GdV3O6 (space group C2/m) / r2SCAN / ΔE_f -2.9 eV/atom
CsPd4As2 (space group Cmmm) / r2SCAN / ΔE_f -0.4 eV/atom
barium iodide (BaI2) (space group Pnnm) / HSE06 / ΔE_f -2.0 eV/atom; vs measured: BaI2 (Pnma): formation enthalpy = -140 kcal/mol, or -2.02 eV/atom
Fe7Pd6 (space group Pbam) / r2SCAN / ΔE_f -0.1 eV/atom